DFT results

At the r²SCAN with half a core hole level, an O atom (neighbours Ga at 1.95 Å (which has 5 O), Zn at 2.06 Å (4 O), In at 2.12 Å (5 O), In at 2.29 Å (5 O); 1.58 Å from the defect) at an O vacancy (charge +2; the missing O was bonded to 1 In, 1 Ga and 2 Zn; nearest metals Ga at 2.0 Å, Zn at 2.1 Å, Zn at 2.2 Å, In at 2.4 Å and Ga at 3.5 Å) in amorphous form of InGaZnO4 (broadening = 1 eV, energy calibrated to expt. ZnO peak) (remark: such values missed their lab check; a learned potential made the glass) shows a X-ray absorption peak energy Ep (O K edge, 5th of 5 peaks) of 544.6 eV.